Simulation summary

With r2SCAN meta-GGA, we obtain for TiZnCs2S4 [Fddd, #70] a r2SCAN gap without the coupling of 2.69 eV.